* LaAgIn in Imm2: r²SCAN La 5d PDOS at E$_F$ (states/eV/La atom) 0.88, La 4f PDOS at E$_F$ (states/eV/La atom) 0.064, Ag 4d PDOS at E$_F$ (states/eV/Ag atom) 0.036, In 5s PDOS at E$_F$ (states/eV/In atom) 0.013, In 5p PDOS at E$_F$ (states/eV/In atom) 0.23